| formula | symmetry | case | functional | remark | result |
|---|---|---|---|---|---|
| W2C | P-31m | substitutional Pd on the C site (Pd_C), most favorable crystallographically distinct site | r2SCAN meta-GGA | - | q_Bader(Pd) -0.74 e; atomic magnetic moment of palladium 0 μ_B; defect relaxation volume 12.8 Å^3; nearest Pd–W separation 2.38 Å |
| Pd substituted at the Ru position in non-crystalline Ru50Ti50 | - | mean of the per-site values | r2SCAN meta-GGA | a learned potential made the glass | net atomic charge of Pd from Bader analysis -1.13 e; volume enclosed by the zero-flux surfaces around Pd 19.4 Å^3; on-site magnetic moment of Pd 0 μ_B; distance from Pd to its nearest neighbor 2.55 Å |